1. ScAgCl4 (space group P2/m): PBE+D3(BJ) volume 25 Å³ per atom
2. SiSe2 (space group C2): DFT-PBEsol electron effective mass 0.47 electron masses
3. O8Si3Zr (space group C222, no. 21): HSEsol computed band gap 5.9 eV
4. Ni3O6Te (space group R3, no. 146): DFT-PBEsol magnetic moment 0.2 μB per atom
5. CsI4Sb (space group Cmmm, no. 65): PBE0 computed smallest direct gap 2.731 eV
6. O6Si2Zr (space group C222, no. 21), using the GeSi2O6 cell parameters: GLLB-SC hole mass (harmonic mean over directions) 2.363 m_e
7. FeNaO6Sc2 (space group R-3, no. 148): DFT-r2SCAN (remark: doubtful) electron effective mass 2.95 electron masses
8. AlAsInP (space group R3m, no. 160): PBE+D3(BJ) volume 24 Å³ per atom
9. rock-salt SZn: DFT-PBEsol bulk modulus 101 GPa; vs lab value: bulk modulus = 103.6 GPa (6-coordinate, high-pressure phase)
10. AlAsGaSb (space group P3m1, no. 156): SevenNet-0 (machine-learned potential) volume 27 Å³ per atom
11. C2TiV (space group R-3m, no. 166): LAK formation energy -0.7 eV per atom
12. NbSe8W3 (space group P-6m2, no. 187), ε_biax = +2% in the (0001) plane: DFT (LDA) density of states within about 0.4 eV of the Fermi level 0.228 states/eV per atom